formula & space group & case & functional & remark & specific surface energy [J m-2] \\
\hline
ZnAl$_3$ & C2/m & (010)-oriented surface, slab thickness = 5.6 Å & HSE06 & doubtful: it includes the strain energy of another functional's geometry & 0.91 \\
TiV3 & P4/nmm & (100) surface, 8.9 Å film & LDA & doubtful: it includes the strain energy of another functional's geometry & 2.52 \\
(10-10)-oriented Cs2InBiI6 surface & R-3, #148 & 5.1 Å film & HSE06 & - & 0.11 \\
CoIn$_5$ & I4/mcm & (100)-oriented surface, slab thickness = 10.4 Å & HSE06 & doubtful: it includes the strain energy of another functional's geometry & 0.58 \\
MgVRu$_2$ & P4/mmm & (110)-oriented surface, slab thickness = 4.2 Å & PET-MAD-S 1.6 (machine-learned potential) & - & 2.31 \\
RuFeSi & Cmcm & (100) surface, 5.7 Å film & rVV10+SOC & doubtful: it includes the strain energy of another functional's geometry & 2.51 \\
BaGa2Ge2 & I4/mmm & (100) surface, 17.8 Å film & WC & doubtful: it includes the strain energy of another functional's geometry & 0.59 \\
WSnS3Se & Imm2 & (110) surface, 5.1 Å film & mBEEF & doubtful: it includes the strain energy of another functional's geometry & 0.16 \\